[GGA-PBEsol] La4InCl5 in P-1, S substituting for Cl (site 2 of 3), 1 in 20: density of states within about 0.4 eV of the Fermi level = 0.532 states/eV per atom
[HSE] tetragonal Mg3Ag12Al in P4/mmm, neutral aluminum-on-magnesium antisite defect (site 2 of 2), cell size N_atoms = 32: density of states within about 0.4 eV of the Fermi level = 0.270 states/eV per atom
[r²SCAN] trigonal La3Co2In4 in P3: density of states within about 0.4 eV of the Fermi level = 0.805 states/eV per atom
[r²SCAN] rhombohedral La2RuZn3 in R-3m, neutral zinc vacancy defect, cell size N_atoms = 24: density of states within about 0.4 eV of the Fermi level = 0.744 states/eV per atom
[vdW-DF2] tetragonal Mg2MnIr5B2 in P4/mbm, palladium replacing iridium (4-fold site), 1-in-20 replacement (remark: not the ground state): density of states within about 0.4 eV of the Fermi level = 0.376 states/eV per atom, spin polarisation near the Fermi level = 31.58 %, net spin moment of the cell = 12.88 μB, largest spin moment on one atom = 3.043 μB
[HSE] tetragonal WCoGe2Si2 in P4/mmm, gallium replacing silicon, 12.5% Ga-doped: density of states within about 0.4 eV of the Fermi level = 0.174 states/eV per atom
[r2SCAN+D3(BJ)] Hf5C4N in C2/m, Ti substituting for Hf (site 1 of 3), 1 in 15: density of states within about 0.4 eV of the Fermi level = 0.150 states/eV per atom
[DFT-LDA] hexagonal NbMoC2 in P-62m: density of states within about 0.4 eV of the Fermi level = 0.576 states/eV per atom
[r2SCAN+SOC] tetragonal TaCo2Cu in P4/mmm, zirconium replacing tantalum, 1-in-8 replacement (remark: doubtful: the average over energy may be far from the value at the Fermi level itself, and can even change the other way): density of states within about 0.4 eV of the Fermi level = 0.408 states/eV per atom
[GGA-PBEsol] tetragonal NbPt6In in P4/mmm, tungsten replacing niobium, 1-in-4 replacement: density of states within about 0.4 eV of the Fermi level = 0.509 states/eV per atom
[r2SCAN-L] monoclinic HfTa4VC4 in P2/m, neutral tantalum vacancy defect (site 1 of 2), cell size N_atoms = 30: density of states within about 0.4 eV of the Fermi level = 0.386 states/eV per atom
[r²SCAN] cubic spinel cupric chromite, nickel replacing chromium, 25% Ni-doped (remark: doubtful): density of states within about 0.4 eV of the Fermi level = 0.454 states/eV per atom, spin polarisation near the Fermi level = 99.35 %, net spin moment of the cell = 8 μB, largest spin moment on one atom = 2.368 μB
[r²SCAN] orthorhombic BaZn5 in Cmcm, gold replacing zinc (site 2 of 3), 1-in-20 replacement: density of states within about 0.4 eV of the Fermi level = 0.397 states/eV per atom
[HSE] HfNiP in Pnma, neutral Ni-on-P antisite, 24-atom cell: density of states within about 0.4 eV of the Fermi level = 0.381 states/eV per atom
[r²SCAN] tetragonal Sr4RuFe3O12 in P4/mmm, neutral strontium vacancy defect, cell size N_atoms = 40: density of states within about 0.4 eV of the Fermi level = 0.229 states/eV per atom, spin polarisation near the Fermi level = 53.75 %, net spin moment of the cell = 29.88 μB, largest spin moment on one atom = 3.507 μB
[GGA-PBEsol] monoclinic Ti8Al15Ge in C2: density of states within about 0.4 eV of the Fermi level = 0.476 states/eV per atom